According to BEEF-vdW on rev-vdW-DF2 geometries, an ordered monolayer of the thiol C11H24OS (R-SH → RS* + ½ H2, R = 11-hydroxyundecyl) on adsorbate-free Cu(100) surface (remark: not checked against measurements; without the metal adatoms that real thiolates bind; a small difference, which magnifies errors) has an incremental reaction energy per added molecule (3.94 → 4.51 nm⁻², negative if exothermic) of -2.3 eV and an incremental reaction energy per added molecule (4.51 → 5.26 nm⁻², negative if exothermic) of -0.9 eV. According to optB88-vdW//r2SCAN+rVV10, an inhibitor layer of ethanol (bound by EtOH → C2H5O* + ½ H2) on Ru(0001) (clean surface) (1.57 nm² cell) (remark: r2SCAN+rVV10 missed its lab check on layers' densities and losses) has an incremental reaction energy per molecule from 4.4 to 5.1 molecules per nm² of -0.45 eV, an incremental reaction energy per molecule from 5.1 to 5.7 molecules per nm² of -0.47 eV and an incremental reaction energy per molecule from 5.7 to 6.3 molecules per nm² of -0.23 eV. At the BEEF-vdW on rev-vdW-DF2 geometries level, an ordered monolayer of the carboxylic acid C7H6O2 (R-COOH → RCOO* + H*, R = phenyl, H* on a surface anion) on pristine (0001) face of the α polymorph of Al2O3 (remark: not checked against measurements; a small difference, which magnifies errors) shows an incremental reaction energy per added molecule (2.56 → 3.41 nm⁻², negative if exothermic) of -3.4 eV and an incremental reaction energy per added molecule (3.41 → 5.11 nm⁻², negative if exothermic) of -1.4 eV. At the r2SCAN+rVV10 on rev-vdW-DF2 geometries level, an ordered monolayer of the amine C12H27N (R-NH2 → RNH2*, R = dodecyl) on adsorbate-free W(110) surface (remark: not checked against measurements; a small difference, which magnifies errors) shows an incremental reaction energy per added molecule (3.54 → 4.04 nm⁻², negative if exothermic) of -1.7 eV and an incremental reaction energy per added molecule (4.04 → 4.72 nm⁻², negative if exothermic) of -1.6 eV. According to optB88-vdW//r2SCAN+rVV10, an inhibitor layer of isopropanol (bound by iPrOH + OH* → C3H7O* + H2O) on amorphous HfO2 with 6.7 OH/nm² (1.19 nm² cell) (remark: r2SCAN+rVV10 missed its lab check on layers' densities and losses; one patch of a glass that a learned potential made) has an incremental reaction energy per molecule from 0 to 0.8 molecules per nm² of -0.26 eV, an incremental reaction energy per molecule from 0.8 to 1.7 molecules per nm² of -0.31 eV, an incremental reaction energy per molecule from 1.7 to 2.5 molecules per nm² of -0.32 eV, an incremental reaction energy per molecule from 2.5 to 3.3 molecules per nm² of -0.01 eV and an incremental reaction energy per molecule from 3.3 to 4.2 molecules per nm² of -0.20 eV. At the r2SCAN+rVV10 level, an inhibitor layer of benzoic acid (bound by PhCOOH + OH* → C7H5O2* + H2O) on amorphous SiO2 with 4.1 OH/nm² (1.45 nm² cell) (remark: this method missed its lab check on layers' densities and losses; one patch of a glass that a learned potential made; the slab has a lower form) shows an incremental reaction energy per molecule from 0 to 0.7 molecules per nm² of -0.40 eV, an incremental reaction energy per molecule from 0.7 to 1.4 molecules per nm² of -0.08 eV, an incremental reaction energy per molecule from 1.4 to 2.1 molecules per nm² of 0.06 eV, an incremental reaction energy per molecule from 2.1 to 2.8 molecules per nm² of 0.04 eV, an incremental reaction energy per molecule from 2.8 to 3.4 molecules per nm² of 0.09 eV and an incremental reaction energy per molecule from 3.4 to 4.1 molecules per nm² of 0.53 eV. At the RPBE//r2SCAN+rVV10 level, an inhibitor layer of hexamethyldisilazane (bound by SiMe3(NHSiMe3) → Si2C6H18N* + ½ H2) on bare TiN(100) (1.78 nm² cell) (remark: r2SCAN+rVV10 missed its lab check on layers' densities and losses; its electronic state is in doubt) shows an incremental reaction energy per molecule from 0 to 0.6 molecules per nm² of 1.32 eV, an incremental reaction energy per molecule from 0.6 to 1.1 molecules per nm² of 1.63 eV, an incremental reaction energy per molecule from 1.1 to 1.7 molecules per nm² of 1.59 eV and an incremental reaction energy per molecule from 1.7 to 2.2 molecules per nm² of 5.09 eV.